N12 run on Ta2V3Re6Si (space group Amm2) finished: density of states N(E) averaged over approximately E_F ± 0.4 eV = 0.493 states/eV per atom, ΔH_mix relative to V5Re6Si (Cmmm) and Ta5Re6Si (Cmmm) = 37.98 meV atom⁻¹
N12 run on In6P2AsSb3 (space group No. 6), neutral Sb-on-In antisite defect (Sb_In) (site 6 of 6), 24 atoms/cell finished: calculated HOMO-LUMO energy gap ΔE_HL = 0.000 eV
PET-OMAD-S (machine-learned potential) run on MgInAl (space group I4mm), neutral In-on-Mg antisite, 27-atom cell, from the pure elements finished: defect formation energy = 0.16 eV
HSE06 run on Ca3TaN3 (space group Cmcm) finished: calculated widest band gap in the vicinity of the Fermi level = 1.244 eV, calculated HOMO-LUMO energy gap ΔE_HL = 1.244 eV
PBE0 run on Bi2O2Se (space group I4/mmm) finished: calculated widest band gap in the vicinity of the Fermi level = 1.758 eV, calculated HOMO-LUMO energy gap ΔE_HL = 1.758 eV
PBEsol run on Ti7PtAg4 (space group No. 12) finished: formation enthalpy = -0.08 eV per atom
r2SCAN+D3(BJ)-ATM run on Lu2TiO5 (space group Cmcm) finished: average volume per atom = 13.8 A^3/atom
PBEsol run on Ti5AlPb2(101) slab (space group No. 140), 11.6 Å slab finished: density of states N(E) averaged over approximately E_F ± 0.2 eV = 1.297 states/eV per atom
PBEsol run on Sc3RhCu2, (10-10)-oriented film, parent-cubic {211} orientation, thickness of about 8 Å, with replacement of the outermost copper by gold finished: density of states N(E) averaged over approximately E_F ± 0.2 eV = 0.790 states/eV per atom
PET-OMat-S (machine-learned potential) run on La5Ge2Sb (space group No. 69), neutral native Ge interstitial (Ge_i), 32-atom host supercell, chemical potentials taken from the elemental phases finished: defect formation energy = 0.01 eV
r²SCAN run on ZrMn6Ge6 (space group No. 191) finished: total magnetic moment per atom = 1.02 Bohr magnetons per atom
r²SCAN run on LaFeIrSi2(100) slab (space group No. 119), 12.2 Å slab (remark: doubtful) finished: total magnetic moment per atom = 0.22 Bohr magnetons per atom
HSE06 run on keithconnite (Pd20Te7), B atom occupying a Te lattice site (B_Te) (12-fold site), substituted fraction x = 1/7 finished: substitutional energy = 2.31 eV
r2SCAN+SOC run on YScSe2 (space group No. 123) finished: density of states N(E) averaged over approximately E_F ± 0.4 eV = 0.602 states/eV per atom
PBEsol run on Sr2MgAg3Al4 (space group No. 115), neutral native Ag interstitial (Ag_i), 30-atom host supercell, chemical potentials taken from the elemental phases finished: defect formation energy = 0.91 eV
HSE06 run on Cd2Si2P3As (space group No. 5), Sn atom occupying a Si lattice site (Sn_Si), with 12.5% tin finished: calculated widest band gap in the vicinity of the Fermi level = 1.929 eV, calculated HOMO-LUMO energy gap ΔE_HL = 1.929 eV